Calculated properties

harmonic transition-state theory on r2SCAN+rVV10//rev-vdW-DF2 run on c-[CCCH2CH2CCHCH2CH]* + O* → c-[CCCH2CHCCHCH2CH]* + OH* on Ir(111) (remark: the same calculation in rev-vdW-DF2 missed its lab check on barriers; the barrier may be too low, as DFT didn't follow the whole path) finished: log10 k_fwd (s⁻¹ per site, unit coverages) at 200 °C = -2.5, log10 k_fwd (s⁻¹ per site, unit coverages) at 300 °C = 0.3, log10 k_fwd (s⁻¹ per site, unit coverages) at 400 °C = 2.2, log10 of the reverse reaction rate per site in s⁻¹ at unit coverages and 300 °C = 2.7
harmonic transition-state theory on RPBE//rev-vdW-DF2 run on SiFI* → SiI* + F* on the Si-terminated C54-TiSi2(111) surface finished: log10 of the forward rate constant in s⁻¹ at 200 °C = 5.0, log10 of the forward rate constant in s⁻¹ at 300 °C = 6.3, log10 of the forward rate constant in s⁻¹ at 400 °C = 7.3, log10 of the reverse reaction rate per site in s⁻¹ at unit coverages and 300 °C = 7.9
harmonic transition-state theory on rev-vdW-DF2 run on surface reaction CH3CH(CH2)CH3* → CH3CH(CH)CH3* + H* on the Al-terminated γ-TiAl(110) surface (remark: this method missed its lab check on barriers) finished: log10 of the forward rate constant in s⁻¹ at 200 °C = 5.9, log10 of the forward rate constant in s⁻¹ at 300 °C = 7.0, log10 of the forward rate constant in s⁻¹ at 400 °C = 7.8, log10 of the reverse reaction rate per site in s⁻¹ at unit coverages and 300 °C = 2.5
harmonic transition-state theory on RPBE//rev-vdW-DF2 run on Langmuir–Hinshelwood step Ta(CH3CH(CH2)CH3)Cl4(ad) + H(ad) → TaCl4(ad) + CH3CH(CH3)CH3(ad) on Al3Ta(110) with Al termination (remark: a lower minimum lies just before the saddle) finished: log10 k_fwd (s⁻¹ per site, unit coverages) at 200 °C = 9.0, log10 k_fwd (s⁻¹ per site, unit coverages) at 300 °C = 9.6, log10 k_fwd (s⁻¹ per site, unit coverages) at 400 °C = 10.1